Calculated properties

We ran r2SCAN+rVV10 on a substrate-free HfO2 film 6 cation layers thick, cut parallel to the (100) plane of the monoclinic P21/c crystal (HCl coverage of 2 per 27 Å² on each side) (remark: the same calculation in HSE06 missed its lab check; sensitive to the arrangement of H; the k-mesh can miss a band edge) and found that its IP (bulk VBM, average of both sides) is 8.62 eV.
When a vacuum-separated ZrO2 (100) slab containing 6 cation planes and constructed from the antipolar orthorhombic structure (space group Pbca) (1 adsorbed H2O per face per 27 Å² surface unit cell, indices based on a 10.1 × 5.3 × 5.1 Å unit cell) is calculated with r2SCAN+rVV10 (remark: not checked against measurements; sensitive to the arrangement of H; the k-mesh can miss a band edge), the ionisation energy (mean of both faces) is 6.85 eV, the E_vac − E_CBM averaged over both faces is 2.58 eV and the computed energy band gap (counting any surface states) is 4.27 eV.
We ran HSE06 on r2SCAN+rVV10 geometries on a free-standing (011) film of 8 cation layers cut from polar orthorhombic (Pca21) Hf0.5Zr0.5O2 (polar axis c, Hf and Zr in alternate planes, in-plane lattice relaxed, with areas as cut, with 1 × (OH⁻ added on the positive face and H⁺ added on the negative face) per 37 Å² cell) (remark: not checked against measurements; sensitive to the arrangement of H; the k-mesh can miss a band edge) and found that its surface ionization energy at the positive end of the polarization is 7.90 eV, its ionization energy of the negative polar surface is 6.74 eV, its electron affinity E_vac − EC on the side with positive bound polarization charge is 2.64 eV, its electron affinity χ of the negatively poled surface is 1.48 eV and its computed energy band gap (counting any surface states) is 5.26 eV.